Calculated properties

LAK ΔSCF on r2SCAN geometries run on amorphous Ga2O3, O atom (neighbours Ga at 1.81 Å (which has 4 O), Ga at 1.92 Å (4 O), Ga at 1.94 Å (5 O); H at 2.26 Å; 2.26 Å from the defect) at an O vacancy holding one H (charge -1; as H on metal; the missing O was bonded to 3 Ga; nearest metals Ga at 1.3 Å, Ga at 1.8 Å, Ga at 2.5 Å, Ga at 3.0 Å and Ga at 3.1 Å) (remark: not checked against measurements; a learned potential made the glass; metals trap two of the electrons, and in HSE06 such forms are almost never as stable as charge +1; without the cell's charged background, about 0.2 eV higher per unit of positive charge) finished: core-level O 1s binding-energy shift (relative to its element's mean in the defect-free film) = -0.50 eV
PBE0-D3(BJ)//ωB97X-D3(BJ) run on electron-induced fragmentation of a free S(OH) molecule into a singly charged sulfur cation, neutral OH and 2 outgoing electrons (remark: not checked against measurements) finished: thermochemical threshold energy at 0 K = 13.71 eV
r2SCAN + Landauer transport run on S on the Ni site at the (110) twin boundary in MnP-type NiSi, solute concentration per unit boundary area: 1.47 nm⁻² (remark: this method missed its lab check on pure metals' clean boundaries; may not be converged) finished: specific resistance added to the clean boundary's = 0.42 fΩ m², specific resistance = 1.59 fΩ m², mean electron reflection probability = 49.0 %, Landauer conductance per area = 0.3085 ×10¹⁵ S/m²
r2SCAN on r2SCAN+rVV10 geometries run on slab model of the monoclinic Hf0.5Zr0.5O2 (110) surface (P21/c, free-standing, 8 cation layers), hafnium and zirconium occupying alternate planes, 1 H2O added to each face of the 38 Å² cell (remark: not checked against measurements; sensitive to the arrangement of H) finished: magnitude of the difference between its faces' vacuum levels = 0.09 eV